Calculations on Ca on Al's site next to Zr on Al's site in wurtzite AlN in P63mc (charge -1, spin 1/2, about Cs symmetry, nucleus: Al with 4 N at 1.89 to 1.90 Å, 5.29 Å from the atom with the most spin) with DD-PBE0 on HSE06 geometries (remark: the isotropic part lacks core polarization) yield a ²⁷Al isotropic hyperfine coupling constant of 7.12 MHz and a b(²⁷Al) = (A_∥ − A_iso)/2 of 0.41 MHz.
With HSE06 hybrid DFT, we obtain for Cl on O's site next to Mg on Al's site in α-Al2O3 in R-3c (charge +1, spin 1/2, about C1 symmetry, nucleus: Al with 6 O at 1.86 to 1.96 Å, 1.96 Å from the atom with the most spin) (remark: this charge is never the stable one; the isotropic part lacks core polarization) a ²⁷Al isotropic hyperfine coupling constant of -13.8 MHz and a b(²⁷Al) = (A_∥ − A_iso)/2 of 0.88 MHz.